First-principles data

crystal, space group, system, theory, remark, result
bare Mo(110) surface, -, "ordered monolayer of the sulfonic acid C8H18O3S (R-SO3H → RSO3* + ½ H2, R = octyl), packing density 3.58 molecules/nm², 1 per supercell", BEEF-vdW on rev-vdW-DF2 geometries, not checked against measurements, "per-molecule reaction energy ΔE_r (from the uncoated surface and gaseous reactant, ΔE_r < 0 favorable) -2.66 eV; work function Φ of the uncoated substrate 4.79 eV"
monoclinic HfO2, P2_1/c, "complex formed by an O self-interstitial and a H interstitial defect, charge -1, C1 symmetry, atom: the defect's O, with 1 H, 3 Hf and 6 O as neighbours", r²SCAN, -, "Einstein wavenumber ν̃_E in the stiffest direction with the remaining atoms held fixed 973 cm-1; ν̃_E (intermediate-stiffness axis, all other atoms fixed) 592 cm-1; lowest principal Einstein frequency of the atom with the rest of the lattice held fixed 441 cm-1"
clean Si-Co-Si trilayer-terminated CoSi2(111), -, "surface Si atom (bonded to 3 Co and 3 Si, and to N of the adsorbate; 0.1 Å below the adsorbate-free surface's top heavy atom) beside intact adsorbed aniline, θ = 0.91 nm⁻²", r²SCAN on r²SCAN+rVV10 geometries, -, "Bader atomic charge q(Si) in the electronic ground state 0.83 e; Si Bader charge (core-hole state, incl. hole charge) -0.05 e"
gas-phase ion-pair formation e⁻ + Ni(CO)(CNMe) → Ni(CO)⁺ + CNMe⁻ (as loosely held pieces) + e⁻, -, CNMe: methyl isocyanide, PBE0-D3(BJ)//ωB97X-D3(BJ), not checked against measurements; the double hybrid and the other functionals disagree, thermochemical reaction threshold ΔE(0 K) 9.75 eV
"SrTiO3/BaTiO3 superlattice (perovskite structure, (111) orientation)", -, "single R3m domain at 0 K, 1 then 1 cation planes repeated, cell clamped at its stress-free dimensions, pseudocubic axes c ≥ b ≥ a", DFT-LDA, "the same calculation in r2SCAN+rVV10 missed its lab check; functionals disagree over twofold along one direction; the cell is polar, so this may be a frozen ferroelectric's response; omits the quantum motion that keeps real SrTiO3 non-polar", isotropic average of the static dielectric tensor 252; zero-frequency relative permittivity along the layer normal 141; static dielectric constant along a 252; static relative permittivity along the b axis 252; static k value in the c direction 252
wurtzite ZnO, P63mc, "In on Zn's site next to a vacancy of O, charge +1", r²SCAN, the vacancy's electrons may be shared out unevenly, 3-atom average of the Zn net atomic charge (Bader) at 2.4 Å from the defect center 1.10 e; 3-atom average of the O net atomic charge (Bader) at 2.6 Å from the defect center -1.27 e; QTAIM charge of a single O atom 3.0 Å away from the defect centre -1.27 e; QTAIM charge of a single Zn atom 3.2 Å away from the defect centre 1.27 e; 3-atom average of the O net atomic charge (Bader) at 3.3 Å from the defect center -1.27 e; 2-atom average of the O net atomic charge (Bader) at 3.7 Å from the defect center -1.27 e
"Si(100)-(2×1):H,NH2 (one of each per dimer, NH2 at the same end of every dimer in a row)", -, "band of the symmetric N-H stretch of NH2 bonded to Si (4 modes per cell) at the reacting site before the step N-H* + MoO2Cl2 → N-MoO2Cl* + HCl, computational cell 1.2 nm² in area", rev-vdW-DF2, -, ⟨d⟩ of the stretching bonds 1.024 angstrom
amorphous oxide with a metal composition of In:Ga:Zn = 3:2:1, -, "In atom (bonded to 5 O; 2.49 Å from the defect) at interstitial H (charge -1; as H on metal; nearest metals Ga at 1.8 Å, In at 2.0 Å, Zn at 2.4 Å, In at 2.5 Å and Ga at 2.8 Å)", HSE06 on r²SCAN geometries, "such values missed their lab check, which had only other elements; a learned potential made the glass; usually not the lowest form at this charge; includes a lasting rearrangement of the glass", C_Q(¹¹⁵In) 152 MHz
CCHC* dissociation into CHC* and C* on Rh(211), -, -, harmonic transition-state theory on RPBE//rev-vdW-DF2, -, "log10 of the forward rate coefficient in s⁻¹ at 200 °C 1.3; log10 of the forward rate coefficient in s⁻¹ at 300 °C 3.4; log10 of the forward rate coefficient in s⁻¹ at 400 °C 4.9; log₁₀(k_−1/s⁻¹), reverse step, per site with θ = 1 for each reacting adsorbate, T = 300 °C -4.3"
Os2Al3, I4/mmm, "vacancies created by randomly removing Al atoms, 10% of Al sites, equivalent to 6.0 per 100 total lattice sites", GGA-PBEsol, -, "RMS atomic displacement from lattice sites 0.15 angstrom; largest principal strain against the perfect crystal at equal volume (in any cell, uncertain by up to 2 points) 0.9 %"
aqueous species Fe(C2H3O3)(H2O)4²⁺, -, "octahedral, sextet, ligand bound by 1 alcohol O and 1 carboxyl O, protonated at carboxyl O; ligand, in any protonation state: glycolate", B3LYP-D4/C-PCM with 12 explicit outer waters, -, mean bond length from Fe to the ligand's alcohol O 1.933 Å; average Fe–O(carboxyl) bond length 2.081 angstrom; average Fe–OH₂ bond length 2.059 angstrom; total number of HBs donated to the outer solvating waters 9; number of hydrogen bonds accepted from outer-sphere water molecules 2
"H2O2 on fluorinated m-ZrO2(-111), surface F density 18.0 × 10¹⁴ cm⁻²", -, "adsorbed as the whole molecule, 0.75 per square nanometre", RPBE-D3//r²SCAN+rVV10, "not checked against measurements; the surface is metastable, as it has a lower form; a bond of the surface opens", "electronic adsorption energy ΔE_ads, exothermic negative -0.62 eV"